single Sb atom adsorbed at the B step edge (triangular microfacet) of Cu(111)
functional: transition-state theory on PBEsol with r2SCAN+rVV10's prefactor
remark: the same calculation in r2SCAN+rVV10 missed its lab check on barriers; the prefactor is assumed, and may be tenfold off; only a scale, as the barrier is under 3 kT
exchange-mediated step-descent rate per path, 25 °C: 6.3e+11 s⁻¹
exchange-mediated step-descent rate per path, 100 °C: 7.6e+11 s⁻¹
exchange-mediated step-descent rate per path, 250 °C: 9.5e+11 s⁻¹
exchange-mediated step-descent rate per path, 400 °C: 1.1e+12 s⁻¹